DFT results

Task: estimate the r2SCAN, quasi-harmonic to first order result for MgNi3P2 (#12).
Answer: mean linear thermal expansion at 300 K by r2SCAN 12.8 10⁻⁶/K, mean linear thermal expansion from 300 to 1000 K by r2SCAN 13.9 10⁻⁶/K, mean Grüneisen parameter at 300 K by r2SCAN 1.98 and thermal pressure coefficient at 300 K by r2SCAN 5.89 MPa/K

Task: estimate the DFT-r2SCAN result for Sc7In3N2 (#65).
Answer: shear modulus 68 GPa and Young's modulus 165 GPa

Task: estimate the DFT-HSE06 result for Sc(TeO3)F (#52).
Answer: theoretical band gap 4.59 eV

Q: What does DFT-r2SCAN give for the (21-32) surface of BaAg3Cd2 (#191)?
A: The surface energy is 0.70 J/m².

Q: What does r2SCAN+rVV10 give for the (001) surface of Al2Sn4O10(O2) (#2)?
A: The ionization potential is 6.54 eV.

Q: What does Boltzmann equation in r2SCAN give for BaIn2Sb4 (Pnma)?
A: The share of the lattice thermal conductivity that is tunnelling between modes at 300 K by the Boltzmann equation in r2SCAN is 13.49 %, the ratio of the best direction's lattice thermal conductivity to the worst's at 300 K by the Boltzmann equation in r2SCAN is 3.01, the lattice thermal conductivity in its worst direction at 300 K by the Boltzmann equation in r2SCAN is 0.44 W/(m K), the mean width of the phonons, as a share of their frequency, at 300 K by the Boltzmann equation in r2SCAN is 2.04 % and the mean lattice thermal conductivity at 300 K by the Boltzmann equation in r2SCAN is 0.82 W/(m K).
In the lab, it shows a thermal conductivity of 1.7 W/(m K) (polycrystal, 298 K, ingot sample, total, approximate).

Q: What does Boltzmann equation in r2SCAN, with N's mass set to 92.9 give for Nb3SiN (Cmcm) (temperature: 300, grain: 20, mass of: N, mass: 92.9) (remark: without scattering by electrons; metallic, and in good metals electrons carry most of the heat; the lattice part leaves out scattering by electrons, so may be too high)?
A: The lattice thermal conductivity along b at 300 K by the Boltzmann equation in r2SCAN, with one element's mass changed is 10.31 W/(m K), the lattice thermal conductivity along c at 300 K by the Boltzmann equation in r2SCAN, with one element's mass changed is 15.24 W/(m K) and the mean lattice thermal conductivity in grains of 20 nm at 300 K by the Boltzmann equation in r2SCAN, with one element's mass changed is 5.04 W/(m K).

Task: estimate the DFT-r2SCAN result for the (131) surface of Gd3GaO6 (Cmc21).
Answer: surface energy 1.32 J/m²

Task: estimate the AMSET (on r2SCAN's bands) result for Ba7TiN6 (#60).
Answer: mobility of electrons in the photodiode 12.1 cm²/(V s) and mobility of holes in the photodiode 2.2 cm²/(V s)

Task: estimate the DFT-r2SCAN result for BaSn2P2 (#166).
Answer: net magnetic moment 0.00 μB per atom

Task: estimate the DFT-r2SCAN result for the (010) surface of Nb2O5 (#5) (remark: perhaps lowered by a distortion).
Answer: surface energy 0.77 J/m²

Q: What does HSE06, with r2SCAN's spin-orbit correction give for Ga2GeTe (#122)?
A: The theoretical band gap in the photodiode is 0.79 eV.

Task: estimate the DFT-r2SCAN result for Hf3ZrN4 (#221).
Answer: shear modulus 165 GPa and Young's modulus 413 GPa

Task: estimate the DFT-r2SCAN result for Lu2BeO4 (#62).
Answer: density 8.14 g/cm³, energy above competing phases 42 meV/atom and cohesive energy 6.97 eV/atom

Q: What does r2SCAN+rVV10 give for the (01-11) surface of Hg4SeS3 (#154)?
A: The surface energy is 0.40 J/m².

Q: What does DFT-r2SCAN give for RaCu2O2 (#141)?
A: The density is 7.32 g/cm³, the energy above competing phases is -19 meV/atom and the cohesive energy is 4.41 eV/atom.